We ran PBEsol on RbCdBiBrCl₅ (space group P1) and found that its electron band mass is 1.01 m_0.
When YLu₃S₄Te₂ (space group C2) is calculated with r²SCAN, the electron band mass is 0.37 m_0.
When CaTiIrGa (space group F-43m) is calculated with HSE06 (remark: doubtful), the electron band mass is 0.92 m_0.
When Hf3PtS8 (space group P2/m) is calculated with HSE06+D3(BJ), the electron band mass is 0.67 m_0.
We ran PBEsol on ScTaN2O (space group Ima2) and found that its electron band mass is 0.45 m_0.
When SrAl2S2Se2 (space group Cccm) is calculated with mBJ (remark: doubtful), the electron band mass is 0.63 m_0.
We ran PBEsol on a 2D sheet of InTaOBr₄ (space group C2) (1 ML) and found that its electron band mass is 0.44 m_0.
When MgLa2ZrO6 (space group P21/c) is calculated with r²SCAN (remark: doubtful), the electron band mass is 2.83 m_0.
When Zn₄SSePo₂ (space group I-42m) is calculated with TASK, the electron band mass is 0.12 m_0.
When K2SBr5Cl (space group I4mm) is calculated with PBEsol+D3(BJ), the electron band mass is 0.25 m_0.
We ran BEEF-vdW on Cd₄ZnS₄Te (space group I-4m2) and found that its electron band mass is 0.11 m_0.
We ran HISS on Fr₂MgF₄ (space group I4/mmm) and found that its electron band mass is 0.40 m_0.
We ran r²SCAN on MgCd2ZnTe3S (space group Cm) and found that its electron band mass is 0.14 m_0.
When SrMg₂H₆ (space group P-31m) is calculated with r²SCAN, the electron band mass is 0.51 m_0.
When Tl₂TeCl₄IBr (space group I4) is calculated with GLLB-SC (remark: doubtful), the electron band mass is 1.09 m_0.
When Cs₂RuO₂Cl₄ (space group I4/mmm) is calculated with PBEsol (remark: doubtful), the electron band mass is 8.62 m_0.